[DD-RSH-CAM] wurtzite beryllia, Ir atom occupying a Be lattice site: distance from the Ir atom to its nearest neighbour, O (charge +3) = 1.80 Å, displacement of the Ir atom from the lattice site (charge +3) = 0.28 Å, distance from the Ir atom to its nearest neighbour, O (charge +2) = 1.87 Å, displacement of the Ir atom from the lattice site (charge +2) = 0.28 Å, distance from the Ir atom to its nearest neighbour, O (charge +1) = 1.96 Å, displacement of the Ir atom from the lattice site (charge +1) = 0.23 Å